Calculated properties

| Compound | Functional | Area-specific resistance (ASR) [fΩ m²] |
|---|---|---|
| Cu Σ27(115) with a vacancy V_Cu at the loose GB site | r²SCAN (on a learned potential's structure, mesh ang: 28, transmission mesh ang: 130) | 0.406 |